{"compound": "Hf0.5Zr0.5O2:(Ba,W) in the polar Pca2₁ phase, on 6.25% and 6.25% of cation sites respectively", "system": "zero stress, single Hf14Zr14Ba2W2O64 SQS, single domain, axis 1 ∥ long axis, axis 3 ∥ P (fluorite reference)", "method": "r2SCAN meta-GGA", "remark": "not checked against measurements", "piezoelectric constant d33,f of a clamped film (along c) [pm/V]": -6.91}
{"compound": "HfO2:(Ba,Mo) in the polar Pca2₁ phase, on 3.12% and 3.12% of cation sites respectively", "system": "zero stress, single Hf30BaMoO64 SQS, single domain, axis 1 ∥ long axis, axis 3 ∥ P (fluorite reference)", "method": "r2SCAN+rVV10", "remark": "not checked against measurements; functionals disagree widely", "piezoelectric constant d33,f of a clamped film (along c) [pm/V]": -4.73}
{"compound": "Hf0.5Zr0.5O2:(Al,Mo) in the polar Pca2₁ phase, on 12.5% and 6.25% of cation sites respectively", "system": "zero stress, single Hf13Zr13Al4Mo2O64 SQS, single domain, axis 1 ∥ long axis, axis 3 ∥ P (fluorite reference)", "method": "DFT-LDA", "remark": "not checked against measurements", "piezoelectric constant d33,f of a clamped film (along c) [pm/V]": -8.19}
{"compound": "ZrO2:(Ba,Mo) in the polar Pca2₁ phase, on 3.12% and 3.12% of cation sites respectively", "system": "zero stress, single Zr30BaMoO64 SQS, single domain, axis 1 ∥ long axis, axis 3 ∥ P (fluorite reference)", "method": "r2SCAN meta-GGA", "remark": "not checked against measurements", "piezoelectric constant d33,f of a clamped film (along c) [pm/V]": -7.01}